First-principles data

Li3Nd2YSe6 in C2/m by r2SCAN meta-GGA => electron density-of-states effective mass 1.1 m₀, effective density of states for electrons at room temperature 3.1e+19 cm⁻³, energy separation between the two lowest conduction bands 0.51 eV, effective hole mass 0.76 m₀, hole density-of-states effective mass 1.6 m₀, Nv at room temperature 5.1e+19 cm⁻³
NpS4SrTl2 in P2/m, no. 10 by r2SCAN+rVV10 => electron density-of-states effective mass 3.3 m₀, effective density of states for electrons at room temperature 1.5e+20 cm⁻³, spacing of the two lowest conduction bands in the spin channel of the CBM 0.00 eV, effective hole mass 0.58 m₀, hole density-of-states effective mass 0.61 m₀, Nv at room temperature 1.2e+19 cm⁻³
Rb4YbI6 in R-3c by r2SCAN+rVV10 => electron density-of-states effective mass 0.32 m₀, effective density of states for electrons at room temperature 4.6e+18 cm⁻³, energy separation between the two lowest conduction bands 0.77 eV, valence-band separation Ev1 − Ev2 0.00 eV
dicobalt diphosphate in P2_1/c, no. 14 by r2SCAN+U => electron density-of-states effective mass 21 m₀, effective density of states for electrons at room temperature 2.4e+21 cm⁻³, spacing of the two lowest conduction bands in the spin channel of the CBM 0.00 eV, effective hole mass 20 m₀, hole density-of-states effective mass 22 m₀, Nv at room temperature 2.7e+21 cm⁻³
C16H8F4N2 in C2/c, no. 15 by r2SCAN+rVV10 => electron density-of-states effective mass 6.7 m₀, effective density of states for electrons at room temperature 4.4e+20 cm⁻³, energy separation between the two lowest conduction bands 0.00 eV, effective hole mass 14 m₀, hole density-of-states effective mass 15 m₀, Nv at room temperature 1.4e+21 cm⁻³
MoN4Nd2 in Fddd, no. 70 by r2SCAN meta-GGA => electron density-of-states effective mass 0.38 m₀, effective density of states for electrons at room temperature 5.9e+18 cm⁻³, energy separation between the two lowest conduction bands 1.14 eV, effective hole mass 1.7 m₀, hole density-of-states effective mass 3.0 m₀, Nv at room temperature 1.3e+20 cm⁻³
F2H4O in P2_1/c, no. 14 by r2SCAN+rVV10 => electron density-of-states effective mass 0.56 m₀, effective density of states for electrons at room temperature 1e+19 cm⁻³, energy separation between the two lowest conduction bands 1.23 eV, effective hole mass 6.0 m₀, hole density-of-states effective mass 8.5 m₀, Nv at room temperature 6.3e+20 cm⁻³
Eu2GeO8Ru in P1, no. 1 by r2SCAN meta-GGA => electron density-of-states effective mass 19 m₀, effective density of states for electrons at room temperature 2.1e+21 cm⁻³, spacing of the two lowest conduction bands in the spin channel of the CBM 0.01 eV, ΔE from CBM to opposite-spin CBM 0.69 eV, effective hole mass 5.8 m₀, hole density-of-states effective mass 6.6 m₀